Calculated properties

Calculations on CaScTaNbO3N3 [R3] with HSE06 hybrid DFT (remark: without LO-TO splitting) yield a maximum zone-center phonon frequency (no LO-TO splitting) of 944 cm-1.
Calculations on SrTa2N4 [P21] with HSE06 hybrid DFT (remark: without LO-TO splitting) yield a maximum zone-center phonon frequency (no LO-TO splitting) of 1012 cm-1.